KTlInTiCl6 in R3 by HISS (remark: doubtful) -> calculated bandgap energy 3.64 eV
Ir4Cu in I4/m, (101) surface, 9.6 Å film by HSE06 hybrid DFT -> calculated bandgap energy 0.00 eV
ThAsS (101) surface in P4/nmm, No. 129, 10.7 Å thick film by r²SCAN+D4 -> calculated bandgap energy 0.00 eV
Hf-Au-In compound Hf₂Au₂In in P4₂/mnm, No. 136, (101)-oriented surface, 10.2 Å thick film by r²SCAN+rVV10+SOC -> calculated bandgap energy 0.00 eV